Simulation summary

Crystal & Space group & Case & Functional & Shear modulus of elasticity [GPa] & Young's modulus [GPa] \\
\hline
triclinic GeO12Te3Tm2 & P1, triclinic & nonmagnetic calculation & r2SCAN+rVV10 & 31.3 & 75.2 \\